DFT-r2SCAN gives Cl at the Σ7 (0001) twist grain boundary in hcp Ru (substituting on the most compressed Ru site, one solute atom per 1.33 nm²) (remark: this method missed its lab check) an E_seg vs. substitutional solute in bulk Ru (E_seg < 0: segregation favored) of -0.26 eV.
DFT-r2SCAN predicts that zirconium at the coincidence interface joining Ru(0001) to β-Si3N4(0001) (substituting for Ru 0.4 Å from the interface plane, one solute atom per 1.58 nm², matched at 25:3 surface cells, rotated by 30°, Si3N4 strained by 2.6% and 2.6%) (remark: not checked against measurements; an idealized interface, with no sites tried inside the Si3N4) has an E_seg vs. substitutional solute in bulk Ru (E_seg < 0: segregation favored) of -1.77 eV.
DFT-PBEsol predicts that interfacial Mo at coincident Ru(0001)/3C-SiC(111) (Si-terminated) (one solute atom per 0.76 nm², matched at 4:3 surface cells, rotated by 30°, SiC strained by 1.4% and 1.4%) (remark: not checked against measurements; an idealized interface, with no sites tried inside the SiC) has a segregation energy at the most stable site, relative to a substitutional site in bulk Ru (negative = favorable segregation) of -0.46 eV.
DFT-r2SCAN predicts that Si at the coincidence interface of Ru(0001) with N-terminated wurtzite AlN(000-1) (substituting on the most open Ru site, one solute atom per 0.76 nm², matched at 4:3 surface cells, rotated by 30°, AlN strained by 0.5% and 0.5%) (remark: not checked against measurements; an idealized interface, with no sites tried inside the AlN) has an E_seg vs. substitutional solute in bulk Ru (E_seg < 0: segregation favored) of -0.83 eV.